Calculated properties

compound  case  theory  remark  result
splitting of surface-bound AlH2(Me-amd) into AlH2 and Me-amd adsorbates on the (0001) face of ruthenium  Me-amd: N,N'-dimethylacetamidinate  harmonic transition-state theory on r2SCAN+rVV10//rev-vdW-DF2  the same calculation in rev-vdW-DF2 missed its lab check on barriers  log10 of the forward rate constant in s⁻¹ (200 °C) 4.6; log10 of the forward rate constant in s⁻¹ (300 °C) 5.6; log10 of the forward rate constant in s⁻¹ (400 °C) 6.2; log10 of the backward rate constant in s⁻¹ (300 °C, per site at unit coverages) 9.8; log10 of the reaction probability per collision from the gas (300 °C) 0.0
reaction of adsorbed cyclo[C(CH2CH3)(O)CHCHCHCHCH] with adsorbed O to adsorbed cyclo[C(CH2CH3)(O)CCHCHCHCH] and OH on Mo(321)  -  harmonic transition-state theory on RPBE//rev-vdW-DF2  -  log10 of the forward rate constant in s⁻¹ (200 °C, per site at unit coverages) -3.9; log10 of the forward rate constant in s⁻¹ (300 °C, per site at unit coverages) -1.0; log10 of the forward rate constant in s⁻¹ (400 °C, per site at unit coverages) 1.1; log10 of the backward rate constant in s⁻¹ (300 °C, per site at unit coverages) 5.6
SiI_ads → I_ads + Si_ads step on the Si-terminated TaSi2(10-12) surface  -  harmonic transition-state theory on optB88-vdW//rev-vdW-DF2  the same calculation in rev-vdW-DF2 missed its lab check on barriers; the saddle is mainly another motion than the bond's breaking  log10 of the forward rate constant in s⁻¹ (200 °C) 7.4; log10 of the forward rate constant in s⁻¹ (300 °C) 8.2; log10 of the forward rate constant in s⁻¹ (400 °C) 8.8
Rh–O bond scission in RhO(Me-amd)* to form Rh(Me-amd)* and O* on Rh(111)  Me-amd: N,N'-dimethylacetamidinate  harmonic transition-state theory on RPBE//rev-vdW-DF2  -  log10 of the forward rate constant in s⁻¹ (200 °C) 11.5; log10 of the forward rate constant in s⁻¹ (300 °C) 11.9; log10 of the forward rate constant in s⁻¹ (400 °C) 12.1; log10 of the backward rate constant in s⁻¹ (300 °C, per site at unit coverages) 10.8
CH2CO* → CHCO* + H* on Ir(111)  -  harmonic transition-state theory on optB88-vdW//rev-vdW-DF2  the same calculation in rev-vdW-DF2 missed its lab check on barriers  log10 of the forward rate constant in s⁻¹ (200 °C) 10.3; log10 of the forward rate constant in s⁻¹ (300 °C) 10.9; log10 of the forward rate constant in s⁻¹ (400 °C) 11.4; log10 of the backward rate constant in s⁻¹ (300 °C, per site at unit coverages) 7.2; log10 of the reaction probability per collision from the gas (300 °C) 0.0
surface reaction Al(N(CH3)2)Cl(ads) → AlCl(ads) + N(CH3)2(ads) on Al3Sc(111) with Al/Sc termination  -  harmonic transition-state theory on rev-vdW-DF2  this method missed its lab check on barriers  log10 of the forward rate constant in s⁻¹ (200 °C) 6.3; log10 of the forward rate constant in s⁻¹ (300 °C) 7.6; log10 of the forward rate constant in s⁻¹ (400 °C) 8.4; log10 of the backward rate constant in s⁻¹ (300 °C, per site at unit coverages) 10.5
decomposition of chemisorbed or physisorbed RhCl(CO)2 to surface-bound Rh(CO)2 and Cl on Al/Rh-terminated RhAl(110)  -  harmonic transition-state theory on rev-vdW-DF2  this method missed its lab check on barriers; it probably has a faster way to split; no saddle was found on the path  log10 of the forward rate constant in s⁻¹ (200 °C) 12.1; log10 of the forward rate constant in s⁻¹ (300 °C) 12.4; log10 of the forward rate constant in s⁻¹ (400 °C) 12.7; log10 of the backward rate constant in s⁻¹ (300 °C, per site at unit coverages) 5.6; log10 of the reaction probability per collision from the gas (300 °C) 0.0
decomposition of chemisorbed or physisorbed HfHNCl to surface-bound HfNCl and H on Hf/N-terminated HfN(100)  -  harmonic transition-state theory on rev-vdW-DF2  this method missed its lab check on barriers; the program warned about an electronic state  log10 of the forward rate constant in s⁻¹ (200 °C) 1.6; log10 of the forward rate constant in s⁻¹ (300 °C) 3.7; log10 of the forward rate constant in s⁻¹ (400 °C) 5.2; log10 of the backward rate constant in s⁻¹ (300 °C, per site at unit coverages) 9.2
reaction SiN(CH3)2* → N(CH3)2* + Si* on Si-terminated TiSi(210) (axes b < c < a)  -  harmonic transition-state theory on optB88-vdW//rev-vdW-DF2  the same calculation in rev-vdW-DF2 missed its lab check on barriers  log10 of the forward rate constant in s⁻¹ (200 °C) 5.0; log10 of the forward rate constant in s⁻¹ (300 °C) 6.5; log10 of the forward rate constant in s⁻¹ (400 °C) 7.6; log10 of the backward rate constant in s⁻¹ (300 °C, per site at unit coverages) 9.4
SiCl2F_ads → SiClF_ads + Cl_ads on silicon-terminated CoSi2(111)  -  harmonic transition-state theory on optB88-vdW//rev-vdW-DF2  the same calculation in rev-vdW-DF2 missed its lab check on barriers  log10 of the forward rate constant in s⁻¹ (200 °C) 8.7; log10 of the forward rate constant in s⁻¹ (300 °C) 9.4; log10 of the forward rate constant in s⁻¹ (400 °C) 9.9; log10 of the backward rate constant in s⁻¹ (300 °C, per site at unit coverages) 11.4
surface reaction H2* + F* → HF* + H* on the Si-terminated Mo3Si(110) surface  -  harmonic transition-state theory on r2SCAN+rVV10//rev-vdW-DF2  the same calculation in rev-vdW-DF2 missed its lab check on barriers  log10 of the forward rate constant in s⁻¹ (200 °C, per site at unit coverages) -0.3; log10 of the forward rate constant in s⁻¹ (300 °C, per site at unit coverages) 1.9; log10 of the forward rate constant in s⁻¹ (400 °C, per site at unit coverages) 3.5; log10 of the backward rate constant in s⁻¹ (300 °C, per site at unit coverages) 12.0
cyclo[C(CH2CH3)(SiH)CHCHCHCH](ads) → cyclo[C(CH2CH3)(Si)CHCHCHCH](ads) + H(ads) over Si-terminated NiSi2 (111)  -  harmonic transition-state theory on RPBE//rev-vdW-DF2  -  log10 of the forward rate constant in s⁻¹ (200 °C) 6.5; log10 of the forward rate constant in s⁻¹ (300 °C) 7.9; log10 of the forward rate constant in s⁻¹ (400 °C) 8.9; log10 of the backward rate constant in s⁻¹ (300 °C, per site at unit coverages) 8.9
the reaction Mo(NH2)(CO)2* → Mo(CO)2* + NH2* on Mo/N-terminated β-Mo2N(001)  -  harmonic transition-state theory on rev-vdW-DF2  this method missed its lab check on barriers; the surface itself rearranges  log10 of the forward rate constant in s⁻¹ (200 °C) -2.4; log10 of the forward rate constant in s⁻¹ (300 °C) 0.2; log10 of the forward rate constant in s⁻¹ (400 °C) 2.1; log10 of the backward rate constant in s⁻¹ (300 °C, per site at unit coverages) 3.4
reaction AlCpI2* → AlCpI* + I* on Al-terminated θ-CuAl2(001)  -  harmonic transition-state theory on rev-vdW-DF2  this method missed its lab check on barriers; an adsorbate has partly split  log10 of the forward rate constant in s⁻¹ (200 °C) 10.3; log10 of the forward rate constant in s⁻¹ (300 °C) 10.6; log10 of the forward rate constant in s⁻¹ (400 °C) 10.8
the reaction cyclo[CH(SiH3)CHCHCHCH]* → cyclo[CH(SiH2)CHCHCHCH]* + H* on Si-terminated IrSi(011) (axes b < a < c)  -  harmonic transition-state theory on RPBE//rev-vdW-DF2  it probably has a faster way to split; DFT didn't follow the whole path  log10 of the forward rate constant in s⁻¹ (200 °C) 3.1; log10 of the forward rate constant in s⁻¹ (300 °C) 4.7; log10 of the forward rate constant in s⁻¹ (400 °C) 5.8; log10 of the backward rate constant in s⁻¹ (300 °C, per site at unit coverages) -3.6; log10 of the reaction probability per collision from the gas (300 °C) -10.7
the reaction SiClCH3* → CH3* + SiCl* on Co/Si-terminated CoSi(100)  -  harmonic transition-state theory on rev-vdW-DF2  this method missed its lab check on barriers  log10 of the forward rate constant in s⁻¹ (200 °C) 1.9; log10 of the forward rate constant in s⁻¹ (300 °C) 3.9; log10 of the forward rate constant in s⁻¹ (400 °C) 5.2; log10 of the backward rate constant in s⁻¹ (300 °C, per site at unit coverages) 6.4
fragmentation of adsorbed AlH(CH3)2I into AlH(CH3)I and CH3 adspecies on Al-terminated Al3Ta(110)  -  harmonic transition-state theory on optB88-vdW//rev-vdW-DF2  the same calculation in rev-vdW-DF2 missed its lab check on barriers  log10 of the forward rate constant in s⁻¹ (200 °C) 2.8; log10 of the forward rate constant in s⁻¹ (300 °C) 4.4; log10 of the forward rate constant in s⁻¹ (400 °C) 5.5; log10 of the backward rate constant in s⁻¹ (300 °C, per site at unit coverages) 1.7
decomposition of chemisorbed or physisorbed CH3C(CH3)NC(CH3)N to surface-bound CH3C(CH2)NC(CH3)N and H on Al/Ni-terminated NiAl(110)  -  harmonic transition-state theory on r2SCAN+rVV10//rev-vdW-DF2  the same calculation in rev-vdW-DF2 missed its lab check on barriers  log10 of the forward rate constant in s⁻¹ (200 °C) 6.7; log10 of the forward rate constant in s⁻¹ (300 °C) 7.8; log10 of the forward rate constant in s⁻¹ (400 °C) 8.6; log10 of the backward rate constant in s⁻¹ (300 °C, per site at unit coverages) 6.5
the reaction CH3OH* → CH3* + OH* on Ni/Si-terminated NiSi(010) (axes b < a < c)  -  harmonic transition-state theory on r2SCAN+rVV10//rev-vdW-DF2  the same calculation in rev-vdW-DF2 missed its lab check on barriers  log10 of the forward rate constant in s⁻¹ (200 °C) 3.5; log10 of the forward rate constant in s⁻¹ (300 °C) 5.4; log10 of the forward rate constant in s⁻¹ (400 °C) 6.7; log10 of the backward rate constant in s⁻¹ (300 °C, per site at unit coverages) -12.5; log10 of the reaction probability per collision from the gas (300 °C) -2.0
reaction CHC* → C2* + H* on Si-terminated ZrSi2(021) (axes c < a < b)  -  harmonic transition-state theory on r2SCAN+rVV10//rev-vdW-DF2  the same calculation in rev-vdW-DF2 missed its lab check on barriers  log10 of the forward rate constant in s⁻¹ (200 °C) 1.0; log10 of the forward rate constant in s⁻¹ (300 °C) 3.1; log10 of the forward rate constant in s⁻¹ (400 °C) 4.7; log10 of the backward rate constant in s⁻¹ (300 °C, per site at unit coverages) 0.5
elementary step CH3CH2CH2* → CH3CHCH2* + H* on the N-terminated (10-11) surface of ε-phase TaN  -  harmonic transition-state theory on rev-vdW-DF2  this method missed its lab check on barriers  log10 of the forward rate constant in s⁻¹ (200 °C) 11.0; log10 of the forward rate constant in s⁻¹ (300 °C) 11.4; log10 of the forward rate constant in s⁻¹ (400 °C) 11.7; log10 of the backward rate constant in s⁻¹ (300 °C, per site at unit coverages) 3.5
the reaction SiBr* + H* → HBr* + Si* on Si-terminated tetragonal MoSi2(112)  -  harmonic transition-state theory on r2SCAN+rVV10//rev-vdW-DF2  the same calculation in rev-vdW-DF2 missed its lab check on barriers; the surface itself rearranges  log10 of the forward rate constant in s⁻¹ (200 °C, per site at unit coverages) -2.9; log10 of the forward rate constant in s⁻¹ (300 °C, per site at unit coverages) -0.1; log10 of the forward rate constant in s⁻¹ (400 °C, per site at unit coverages) 1.9
C2H5* → C2H4* + H* on Pt(111)  -  harmonic transition-state theory on optB88-vdW//rev-vdW-DF2  the same calculation in rev-vdW-DF2 missed its lab check on barriers  log10 of the forward rate constant in s⁻¹ (200 °C) 5.7; log10 of the forward rate constant in s⁻¹ (300 °C) 6.9; log10 of the forward rate constant in s⁻¹ (400 °C) 7.7; log10 of the backward rate constant in s⁻¹ (300 °C, per site at unit coverages) 5.1
SiHCl2* → SiHCl* + Cl* on W(110)  -  harmonic transition-state theory on r2SCAN+rVV10//rev-vdW-DF2  the same calculation in rev-vdW-DF2 missed its lab check on barriers; the saddle is mainly another motion than the bond's breaking  log10 of the forward rate constant in s⁻¹ (200 °C) 12.5; log10 of the forward rate constant in s⁻¹ (300 °C) 12.4; log10 of the forward rate constant in s⁻¹ (400 °C) 12.4; log10 of the backward rate constant in s⁻¹ (300 °C, per site at unit coverages) 1.9